First-principles data

Q: What does CHGNet 0.3.0 (machine-learned potential) give for Sr4ZrPb3O12 (#2) (-1.6% biaxial strain in the (010) plane)?
A: The volume is 15 Å³/atom.

Task: estimate the DFT (PBEsol) result for Co2Sn3Pb (#42) (at 4 GPa).
Answer: volume 18 Å³/atom